* NH₂/NH-terminated β-Si₃N₄(10-10) (4.5 NH₂/nm², 4.5 NH/nm²), etch step (*N)3Si(NH2) + HF(g) + NH3(g) → (*N)3SiF + NH3(g) + NH3(g) (HF replacing NH2, with NH3 as the proton's relay), supercell cross-section 1.32 nm²: r²SCAN+rVV10 (remark: a proton is already shared or passed in the adsorbed state) ZPE correction to the coadsorption energy of both molecules before reaction 0.19 eV